compound & case & theory & remark & Fermi contact term of the ¹¹⁹Sn hyperfine interaction [MHz] & anisotropic ¹¹⁹Sn hyperfine coupling constant b (A∥ = a + 2b) [MHz] \\
\hline
rutile SnO$_{2}$ & substitutional Ir on the Sn site, charge +1, spin 1, about D2h symmetry, nucleus: Sn with 6 O at 2.06 to 2.07 Å, 4.77 Å from the atom with the most spin, mean of 4 alike & hybrid DFT (HSE06) & the isotropic part lacks core polarization & 2.13 & -0.23 \\